Calculated properties

DFT (PBEsol) run on Sn2Ge3Si3 in R3m, #160 finished: mean atomic volume = 24.5 Å^3/atom
r2SCAN+rVV10 run on Ni2RhSc3 in P4/mmm, #123 finished: mean atomic volume = 15.8 Å^3/atom
SG4 run on MgCdCuInSe4 in Cm finished: ω_max(Γ) of the simulation cell = 304.5 cm^-1, energy of mixing ΔE_mix (reference states: Mg2CuInSe4 and Cd2CuInSe4, both in space group Cm) = 0.170 meV per atom
EAM (force field) run on Ni3CuMo2Ti6 in I4mm, #107 finished: Debye temperature Θ_D from the average sound velocity = 390.7 K
DFT (PBEsol) run on SnSi3CGe3 in Pmm2, #25 finished: formation enthalpy = 0.19 eV per atom
DFT (PBEsol) run on Zr2HfN4 in Cm, #8 (remark: doubtful) finished: directional harmonic mean hole mass ⟨1/m_h*⟩⁻¹ = 0.664 m0
DFT (PBEsol) run on Ga2SrS2Se2 in Cccm, #66 finished: K_0 = 36 GPa
r2SCAN meta-GGA run on CdZn3Te3S in Amm2 finished: mean Te–neighbor distance (4 nearest neighbors) = 2.669 Å
DFT-LDA run on InHg2AgTe4 in I-42m, #121 (remark: doubtful: it includes the strain energy of another functional's geometry) finished: formation enthalpy = -0.17 eV per atom
HSE06 hybrid DFT run on RuSr2N2 in I4/mmm, #139 (remark: doubtful: it includes the strain energy of another functional's geometry) finished: formation enthalpy = -0.55 eV per atom
vdW-DF-cx run on AuScO2 in R-3m, #166 finished: mean atomic volume = 13.7 Å^3/atom
DFT (PBEsol) run on MoHfSi2C4 in P3m1, #156, +2% isotropic strain within the (0001) plane finished: lowest Γ-point phonon frequency excluding acoustic modes (imaginary reported as negative) = 43.66 cm^-1
PET-OMat-S (machine-learned potential) run on Sc2PN in P4/mmm, #123, pressurized to 1.5 GPa finished: lowest Γ-point phonon frequency excluding acoustic modes (imaginary reported as negative) = -224.1 cm^-1
DFT (PBEsol) run on ferruccite (NaBF4) finished: formation enthalpy = -2.98 eV per atom; vs experiment: formation enthalpy -1843.5 kJ/mol (298 K)
evGW0@r2SCAN run on Zn2Cu4Si2Se5S3 in P1, #1 finished: calculated bandgap = 1.85 eV
r2SCAN+rVV10 run on SrTl2O2 in R-3m finished: mean atomic volume = 20.6 Å^3/atom